DFT results

HSE06 predicts that ordered Mg₂AgAu₂In₀.₅Ga₀.₅ [P2/m] has an average volume per atom of 18.0 Å3/atom.
PBEsol gives Mn₆Si [R3̄m] a ΔH_f of -0.19 eV atom⁻¹.